| formula | case | theory | remark | result |
|---|---|---|---|---|
| isolated system of one neutral silicon atom and one neutral vanadium atom | lowest-energy state found, ratio of the interatomic potential to the unscreened nuclear repulsion | scalar-relativistic r²SCAN | not checked against measurements | ratio of the interatomic potential to the unscreened nuclear Coulomb repulsion at 0.45 Å 0.0911; ratio of the interatomic potential to the unscreened nuclear Coulomb repulsion at 0.5 Å 0.0752; ratio of the interatomic potential to the unscreened nuclear Coulomb repulsion at 0.6 Å 0.0537; ratio of the interatomic potential to the unscreened nuclear Coulomb repulsion at 0.7 Å 0.0402 |
| isolated system of one neutral iron atom and one neutral lanthanum atom | lowest-energy state found, ratio of the interatomic potential to the unscreened nuclear repulsion | scalar-relativistic r²SCAN | not checked against measurements; r2SCAN's free La atom has a configuration that isn't the lowest in CCSD(T) | ratio of the interatomic potential to the unscreened nuclear Coulomb repulsion at 1 Å 0.00617; ratio of the interatomic potential to the unscreened nuclear Coulomb repulsion at 1.1 Å 0.00396; ratio of the interatomic potential to the unscreened nuclear Coulomb repulsion at 1.2 Å 0.00250; ratio of the interatomic potential to the unscreened nuclear Coulomb repulsion at 1.3 Å 0.00152; ratio of the interatomic potential to the unscreened nuclear Coulomb repulsion at 1.4 Å 0.000845; ratio of the interatomic potential to the unscreened nuclear Coulomb repulsion at 1.5 Å 0.000389 |
| isolated system of one neutral copper atom and one neutral tin atom | lowest-energy state found, ratio of the interatomic potential to the unscreened nuclear repulsion | scalar-relativistic r²SCAN | not checked against measurements | ratio of the interatomic potential to the unscreened nuclear Coulomb repulsion at 2.2 Å -0.000216 |
| isolated system of one neutral gallium atom and one neutral cadmium atom | lowest-energy state found, ratio of the interatomic potential to the unscreened nuclear repulsion | scalar-relativistic r²SCAN | not checked against measurements | ratio of the interatomic potential to the unscreened nuclear Coulomb repulsion at 1.3 Å 0.00261; ratio of the interatomic potential to the unscreened nuclear Coulomb repulsion at 1.4 Å 0.00182; ratio of the interatomic potential to the unscreened nuclear Coulomb repulsion at 1.5 Å 0.00128; ratio of the interatomic potential to the unscreened nuclear Coulomb repulsion at 1.6 Å 0.000887; ratio of the interatomic potential to the unscreened nuclear Coulomb repulsion at 1.8 Å 0.000413; ratio of the interatomic potential to the unscreened nuclear Coulomb repulsion at 2 Å 0.000169 |
| isolated system of one neutral beryllium atom and one neutral sulfur atom | lowest-energy state found, ratio of the interatomic potential to the unscreened nuclear repulsion | scalar-relativistic r²SCAN | not checked against measurements | ratio of the interatomic potential to the unscreened nuclear Coulomb repulsion at 0.7 Å 0.0561; ratio of the interatomic potential to the unscreened nuclear Coulomb repulsion at 0.8 Å 0.0426; ratio of the interatomic potential to the unscreened nuclear Coulomb repulsion at 0.9 Å 0.0322; ratio of the interatomic potential to the unscreened nuclear Coulomb repulsion at 1 Å 0.0229; ratio of the interatomic potential to the unscreened nuclear Coulomb repulsion at 1.1 Å 0.0145; ratio of the interatomic potential to the unscreened nuclear Coulomb repulsion at 1.2 Å 0.00758 |
| an isolated pair of neutral Zn and Y atoms | lowest electronic state found, the interaction energy over the bare nuclei's repulsion | scalar-relativistic r²SCAN | not checked against measurements | ratio of the interatomic potential to the unscreened nuclear Coulomb repulsion at 1.2 Å 0.00392; ratio of the interatomic potential to the unscreened nuclear Coulomb repulsion at 1.3 Å 0.00284; ratio of the interatomic potential to the unscreened nuclear Coulomb repulsion at 1.4 Å 0.00207; ratio of the interatomic potential to the unscreened nuclear Coulomb repulsion at 1.5 Å 0.00152; ratio of the interatomic potential to the unscreened nuclear Coulomb repulsion at 1.6 Å 0.00112; ratio of the interatomic potential to the unscreened nuclear Coulomb repulsion at 1.8 Å 0.000596 |
| isolated system of one neutral calcium atom and one neutral tellurium atom | lowest-energy state found, ratio of the interatomic potential to the unscreened nuclear repulsion | scalar-relativistic r²SCAN | not checked against measurements | ratio of the interatomic potential to the unscreened nuclear Coulomb repulsion at 0.25 Å 0.178; ratio of the interatomic potential to the unscreened nuclear Coulomb repulsion at 0.3 Å 0.140; ratio of the interatomic potential to the unscreened nuclear Coulomb repulsion at 0.35 Å 0.110; ratio of the interatomic potential to the unscreened nuclear Coulomb repulsion at 0.4 Å 0.0883; ratio of the interatomic potential to the unscreened nuclear Coulomb repulsion at 0.45 Å 0.0723; ratio of the interatomic potential to the unscreened nuclear Coulomb repulsion at 0.5 Å 0.0602 |
| isolated system of one neutral argon atom and one neutral barium atom | lowest-energy state found, ratio of the interatomic potential to the unscreened nuclear repulsion | scalar-relativistic r²SCAN | not checked against measurements | ratio of the interatomic potential to the unscreened nuclear Coulomb repulsion at 3.25 Å 3.74e-05; ratio of the interatomic potential to the unscreened nuclear Coulomb repulsion at 3.5 Å 2.95e-05; ratio of the interatomic potential to the unscreened nuclear Coulomb repulsion at 3.75 Å 2.43e-05; ratio of the interatomic potential to the unscreened nuclear Coulomb repulsion at 4 Å 1.83e-05 |
| isolated system of one neutral lithium atom and one neutral iridium atom | lowest-energy state found, ratio of the interatomic potential to the unscreened nuclear repulsion | scalar-relativistic r²SCAN | not checked against measurements | ratio of the interatomic potential to the unscreened nuclear Coulomb repulsion at 0.125 Å 0.359; ratio of the interatomic potential to the unscreened nuclear Coulomb repulsion at 0.15 Å 0.306; ratio of the interatomic potential to the unscreened nuclear Coulomb repulsion at 0.2 Å 0.225; ratio of the interatomic potential to the unscreened nuclear Coulomb repulsion at 0.25 Å 0.172; ratio of the interatomic potential to the unscreened nuclear Coulomb repulsion at 0.3 Å 0.135; ratio of the interatomic potential to the unscreened nuclear Coulomb repulsion at 0.35 Å 0.108 |
| isolated system of one neutral beryllium atom and one neutral gallium atom | lowest-energy state found, ratio of the interatomic potential to the unscreened nuclear repulsion | scalar-relativistic r²SCAN | not checked against measurements | ratio of the interatomic potential to the unscreened nuclear Coulomb repulsion at 0.8 Å 0.0264; ratio of the interatomic potential to the unscreened nuclear Coulomb repulsion at 0.9 Å 0.0193; ratio of the interatomic potential to the unscreened nuclear Coulomb repulsion at 1 Å 0.0144; ratio of the interatomic potential to the unscreened nuclear Coulomb repulsion at 1.1 Å 0.0108; ratio of the interatomic potential to the unscreened nuclear Coulomb repulsion at 1.2 Å 0.00800; ratio of the interatomic potential to the unscreened nuclear Coulomb repulsion at 1.3 Å 0.00578 |
| isolated system of one neutral magnesium atom and one neutral manganese atom | lowest-energy state found, ratio of the interatomic potential to the unscreened nuclear repulsion | scalar-relativistic r²SCAN | not checked against measurements | ratio of the interatomic potential to the unscreened nuclear Coulomb repulsion at 1 Å 0.0142; ratio of the interatomic potential to the unscreened nuclear Coulomb repulsion at 1.1 Å 0.0101; ratio of the interatomic potential to the unscreened nuclear Coulomb repulsion at 1.2 Å 0.00724; ratio of the interatomic potential to the unscreened nuclear Coulomb repulsion at 1.3 Å 0.00528; ratio of the interatomic potential to the unscreened nuclear Coulomb repulsion at 1.4 Å 0.00393; ratio of the interatomic potential to the unscreened nuclear Coulomb repulsion at 1.5 Å 0.00300 |
| isolated system of one neutral calcium atom and one neutral zinc atom | lowest-energy state found, ratio of the interatomic potential to the unscreened nuclear repulsion | scalar-relativistic r²SCAN | not checked against measurements | ratio of the interatomic potential to the unscreened nuclear Coulomb repulsion at 0.5 Å 0.0646; ratio of the interatomic potential to the unscreened nuclear Coulomb repulsion at 0.6 Å 0.0408; ratio of the interatomic potential to the unscreened nuclear Coulomb repulsion at 0.7 Å 0.0271; ratio of the interatomic potential to the unscreened nuclear Coulomb repulsion at 0.8 Å 0.0190; ratio of the interatomic potential to the unscreened nuclear Coulomb repulsion at 0.9 Å 0.0137; ratio of the interatomic potential to the unscreened nuclear Coulomb repulsion at 1 Å 0.0100 |